Calculated properties

cubic Sn₂Sr (space group Fd-3m, cubic)
functional: r²SCAN
permittivity at 633 nm (ε1): -13
permittivity at 633 nm (ε2): 7.0

orthorhombic Ca₂PdPt₂ (space group Immm, orthorhombic)
functional: r²SCAN
permittivity at 633 nm (ε1): -1.0
permittivity at 633 nm (ε2): 9.6

TiRuRhZn (space group F-43m)
functional: r²SCAN
permittivity at 633 nm (ε1): 7.0
permittivity at 633 nm (ε2): 21

cubic Ge₃Pu (space group Pm-3m, cubic)
functional: r²SCAN
permittivity at 633 nm (ε1): -12
permittivity at 633 nm (ε2): 40

tetragonal Ba₂Bi₂O₅ (space group P4/mmm, tetragonal)
functional: r²SCAN
permittivity at 633 nm (ε1): 7.5
permittivity at 633 nm (ε2): 3.4

orthorhombic BLaPt₃ (space group Imma, orthorhombic)
functional: r²SCAN
permittivity at 633 nm (ε1): 1.1
permittivity at 633 nm (ε2): 19

tetragonal Ag₂MgSb (space group P4/mmm, tetragonal)
functional: r²SCAN
permittivity at 633 nm (ε1): 2.9
permittivity at 633 nm (ε2): 29

orthorhombic Ga₂Mo (space group Cmcm, orthorhombic)
functional: r²SCAN
permittivity at 633 nm (ε1): 15
permittivity at 633 nm (ε2): 13

orthorhombic B₇FeTa₃ (space group Cmcm, orthorhombic)
functional: r²SCAN
permittivity at 633 nm (ε1): -5.1
permittivity at 633 nm (ε2): 27

monoclinic Ga₄Si₂Sr₃ (space group C2/m, monoclinic)
functional: r²SCAN
permittivity at 633 nm (ε1): 15
permittivity at 633 nm (ε2): 14

Sr2Pd8P (space group Amm2)
functional: r²SCAN
permittivity at 633 nm (ε1): -3.6
permittivity at 633 nm (ε2): 20

rhombohedral PPd₆SnSr₂ (space group R-3m, rhombohedral)
functional: r²SCAN
permittivity at 633 nm (ε1): 0.46
permittivity at 633 nm (ε2): 18